Calculated properties

Compound; Symmetry; System; Functional; Remark; Lowest normal-mode frequency of a small supercell at biaxial strain ε = 12% (centre-of-mass translations omitted, negative for an unstable mode) [THz]; Lowest normal-mode frequency of a small supercell at biaxial strain ε = 14% (centre-of-mass translations omitted, negative for an unstable mode) [THz]
cubic RuAl; Pm-3m; isotropic in-plane tensile strain, (100) orientation, out-of-plane lattice spacing optimized; r²SCAN; "run without spin, though a magnetic state lies lower at the highest stress; past the first instability in r2SCAN"; -1.22; -2.03